Within LAK on r2SCAN geometries, the nearest metal to an H on metal at an O vacancy holding one H (charge -1; with two electrons trapped on metals) in amorphous In-Ga-Zn oxide (In:Ga:Zn = 1:1:4) (remark: such values missed their lab check; a learned potential made the glass; most sites may ionize in a larger cell; some sites include a lasting rearrangement of the glass; most sites are probably less stable than at charge +1) is found to have a mean absolute ⁷¹Ga NQCC (C_Q) across 5 sites where that atom is Ga of 13.9 MHz, a minimum absolute ⁷¹Ga quadrupolar coupling constant C_Q among 5 sites where that atom is Ga of 7.0 MHz, a maximum magnitude of C_Q(⁷¹Ga) over 5 such Ga sites of 24.1 MHz and a std. dev. (1σ) of abs(C_Q) for ⁷¹Ga over 5 sites where the atom is Ga of 6.2 MHz.
Within DD-PBE0 + transition-state theory with r2SCAN prefactors, hydrogen interstitial (H_i) in a-InGaZnO₄ quenched at a rate of 270 K/ps (168-atom model no. 5) (remark: a learned potential made the glass; the activation energy is too high, to judge by measurements) is found to have an activation energy of the defect's diffusivity at charge +1, 100 to 400 °C of 0.87 eV and a log10 of the diffusion prefactor in cm²/s (charge +1, 100 to 400 °C) of -2.2.
Within RPBE, Rh at the coincidence-site interface formed by joining Cu(111) to Ru(0001) (area per solute 0.72 nm², surface cell ratio 13:12, relative rotation 16.1°, residual Ru strain -2.7% / -2.7%) (remark: the same calculation in r2SCAN missed its lab check; an idealized interface, with no sites tried inside the Ru; the conductor would break within itself first) is found to have a free-surface minus interface segregation energy per solute atom (Rice-Wang, negative = embrittling), with the solute on the Ru fracture surface of 0.77 eV.
the bond-breaking step (CH₃)₃CNH₂* → CH₃C(CH₂)(CH₃)NH₂* + hydrogen adatom on rhodium (111) with a preadsorbed PF₃ density of 3.0 nm⁻² (A = 1.01 nm²) was studied in harmonic transition-state theory on r2SCAN+rVV10//rev-vdW-DF2 (remark: the same calculation in rev-vdW-DF2 missed its lab check on clean surfaces' barriers; any barrier to entering the layer is left out; the slab's lower magnetic state isn't used; may be too fast, as any rise to the separated fragments isn't counted), where its common logarithm of the reaction probability per surface collision from the gas phase at 300 °C, layer blocking not included equals 0.0.
tetragonal (P42/nmc) ZrO2 with Gd on 12.5% of the cation sites and compensating vacancies on 3.12% of the O sites (clamped to the polar phase's (001) plane at +2% biaxial strain, in its own lowest orientation, one quasi-random Zr28Gd4O62 cell) was studied in r2SCAN+rVV10 (remark: this method missed its lab check; a more distorted form of the stress-free polar phase is lower; the tetragonal cell is distorted, and is tetragonal only on average), where its ΔE relative to the polar Pca2_1 film equals -22.2 meV per formula unit.
Within r2SCAN, B on Ga's site next to Ca on Ga's site in wurtzite GaN (P63mc) (charge 0, Cs symmetry, local vibrational mode: the 7th highest of 9, in a phonon gap) (remark: its lab check passed, but had no case like this) is found to have a Δω_harm (¹¹B→¹⁰B at defect B) of 5.7 cm⁻¹.
A Zn atom (bonded to 4 O; 3.73 Å from the defect) at an O vacancy holding two H (charge 0; as two H on metals; the missing O was bonded to 4 Zn; nearest metals Zn at 1.7 Å, Zn at 2.0 Å, Zn at 2.5 Å, Zn at 3.1 Å and Zn at 3.4 Å) in a-In-Zn-O (cation ratio In:Zn = 1:3) was studied in HSE06 on r2SCAN geometries (remark: such values missed their lab check; a learned potential made the glass; includes a lasting rearrangement of the glass), where its nuclear quadrupole coupling constant C_Q of ⁶⁷Zn equals -11.7 MHz.
Within r2SCAN+rVV10, a Pca2_1 ZrO₂ (111) slab in vacuum (6 cation layers) (polar axis c, with 1 × (OH⁻ added on the positive face and H⁺ added on the negative face), doped with 2 N for O and 1 O vacancy per 46 Å² cell, dopants in the outermost cation layer at the polarization's positive face) (remark: not checked against measurements; includes a lasting rearrangement of the host; sensitive to the arrangement of H) is found to have a change in vacuum-level discontinuity on dopant incorporation (surface with positive polarization charge minus surface with negative polarization charge) of -0.23 eV.